At the r2SCAN meta-GGA level, wolframite-type ScNbO4 shows an energy of formation of -3.36 eV per atom.
Experiment gives CuAlSe2 (I-42d) an electronic permittivity of 6.3 (chalcopyrite, from refractive index squared). At the r2SCAN meta-GGA level, chalcopyrite CuAlSe2 in I-42d shows an electronic permittivity by r2SCAN of 6.95.
At the r2SCAN meta-GGA level, hexagonal Nb2Mn3Al in P63/mmc shows an energy of the cheapest swap of two unlike atoms of 0.19 eV.
According to an optimally tuned hybrid with spin-orbit coupling, monoclinic Na2BaSi2O6 in P21 has a calculated band gap of 8.20 eV.
According to HSE06 hybrid DFT, monoclinic CdZn2O3 in Cc has a calculated least direct gap of 1.73 eV, a density of 6.09 g/cm³ and an energy above competing phases of 31 meV/atom.
According to r2SCAN meta-GGA, tetragonal NaCuO in I4/mmm has a bulk modulus of 52 GPa.
According to G₀W₀@r2SCAN, orthorhombic Mg2GaSbN4 in Pmn21 (start: r²SCAN) has a least direct gap by G0W0 from r2SCAN of 3.00 eV and an excess of the least direct gap over the band gap by G0W0 from r2SCAN of 0.00 eV.
At the r2SCAN meta-GGA level, monoclinic Nd5Ta2O12 in C2/m shows a density of 7.50 g/cm³, an energy above competing phases of 32 meV/atom and a states at Fermi level of 0.08 per eV per atom.